Computed values

crystal, symmetry, method, spin wave stiffness D [meV Å²], A_exch [pJ/m]
Mg2EuH6, "P4/mmm, tetragonal", r2SCAN+U, 2.9, 0.07